Calculated properties

compound  system  method  remark  vertical ionization energy [eV]  adiabatic ionization energy [eV]  vertical electron affinity [eV]  adiabatic electron affinity [eV]  anion vertical detachment energy [eV]
gaseous SnCl3(OCH2CF3)  name: trichloro(2,2,2-trifluoroethoxo)tin  B2GP-PLYP-D3(BJ)//ωB97X-D3(BJ)  not checked against measurements  11.51  10.60  1.17  2.54  3.91